When the (101) surface of CaRhBi2 (P4/nmm) (8.2 Å film) is calculated with DFT-LDA, the work function is 4.24 eV.

We ran HISS on the (001) surface of Ag8Al (I4/mmm) (8.1 Å film) and found that its work function is 4.20 eV.

We ran HSE03 on CuLa₈Sn₂ (010) (P1̄) (12.9 Å slab) and found that its work function is 3.19 eV.

We ran DFT-LDA on Cu₂Sc₂Zn₃ (100) (C2/m) (8.3 Å slab) and found that its work function is 3.24 eV.

When the (100) surface of SrMnGe (P4/nmm) (4.0 Å film) is calculated with GGA-PBEsol, the work function is 3.47 eV.

We ran r²SCAN on the (0001) surface of Pt8Ag (P-31m) (6.8 Å film) and found that its work function is 5.77 eV.

When a thin film exposing the (110) face of Ta₂W (approximately 9 Å thick, {611} in cubic notation, with niobium replacing the outermost tungsten) is calculated with r²SCAN, the work function is 3.48 eV.

When the (110) surface of Mn3IrSi (P213) (8.8 Å film) is calculated with HSE (remark: doubtful), the work function is 4.64 eV.

When a thin film exposing the (001) face of Pd₂Ti (ca. 9 Å thick, outermost palladium exchanged for gold) is calculated with r²SCAN, the work function is 5.08 eV.

When BaNiSi (001) (Cmce) (7.5 Å slab) is calculated with GGA-PBEsol, the work function is 4.04 eV.

We ran GGA-PBEsol on CoMnO₄ (110) (Imma) (6.0 Å slab) (remark: doubtful) and found that its work function is 5.97 eV.

We ran GGA-PBEsol on the (110) face of USb (uranium monoantimonide) (Fm3̄m) (8.6 Å slab) and found that its work function is 3.80 eV.